First-principles data

- a shorted capacitor of polar (Pca21) Hf0.5Zr0.5O2 (111) between Pt(111) electrodes, 6 cation planes thick, ordered alloy, fcc Pt strained to fit the film, abrupt single-domain model, polarization counted from cubic fluorite, with W in place of all the outermost cations and 1 O added for each outermost cation at its top interface: LDA on r²SCAN+rVV10 geometries (remark: not checked against measurements; an electrode reconstructed; sensitive to spin; such voltages were far off in lab checks, mostly with the wrong sign) (φ$_{n}$^top − φ$_{n}$^bottom)/e at zero displacement field -0.27 V
- a shorted capacitor of polar (Pca21) Hf0.5Zr0.5O2 (001) on Ti-ended TiN(111) and under Au(111), 8 cation planes thick, ordered alloy, rock-salt TiN and fcc Au strained to fit the film, abrupt single-domain model, polarization counted from cubic fluorite: r²SCAN+rVV10 (remark: not checked against measurements; an electrode reconstructed; such voltages were far off in lab checks, mostly with the wrong sign) (φ$_{n}$^top − φ$_{n}$^bottom)/e at zero displacement field 2.00 V
- a shorted capacitor of wurtzite Al0.67Sc0.33N (0001) between Pt(111) electrodes, 8 cation planes thick, ordered alloy with zigzag chains of the rarer cation, fcc Pt strained to fit the film, abrupt single-domain model, with Nb in place of the metal of the electrode's first plane at its top interface: TASK on r²SCAN+rVV10 geometries (remark: not checked against measurements; an electrode reconstructed; such voltages were far off in lab checks, mostly with the wrong sign) (φ$_{n}$^top − φ$_{n}$^bottom)/e at zero displacement field -0.91 V
- a shorted capacitor of wurtzite Al0.67Sc0.33N (0001) between Ru(0001) electrodes, 8 cation planes thick, ordered alloy with zigzag chains of the rarer cation, hcp Ru strained to fit the film, abrupt single-domain model, with 2/3 N added for each outermost cation at its top interface: LDA on r²SCAN+rVV10 geometries (remark: not checked against measurements; such voltages were far off in lab checks, mostly with the wrong sign) (φ$_{n}$^top − φ$_{n}$^bottom)/e at zero displacement field 0.69 V
- shorted FeCAP made of (001)-oriented Pca21 ZrO$_{2}$ and W(110) electrodes, 8 cation planes thick, bcc W strained to fit the film, abrupt single-domain model, polarization counted from cubic fluorite, with 1 O added for each outermost cation at its top interface: PBEsol on r²SCAN+rVV10 geometries (remark: not checked against measurements; such voltages were far off in lab checks, mostly with the wrong sign) (φ$_{n}$^top − φ$_{n}$^bottom)/e at zero displacement field -0.13 V
- shorted FeCAP made of (001)-oriented Pca21 Hf$_{0.5}$Zr$_{0.5}$O$_{2}$ and Mo(110) electrodes, 8 cation planes thick, ordered alloy, bcc Mo strained to fit the film, abrupt single-domain model, polarization counted from cubic fluorite, with Mg in place of all the outermost cations and 1 O removed for each outermost cation at its top interface: r²SCAN+rVV10 (remark: not checked against measurements; such voltages were far off in lab checks, mostly with the wrong sign) (φ$_{n}$^top − φ$_{n}$^bottom)/e at zero displacement field 0.91 V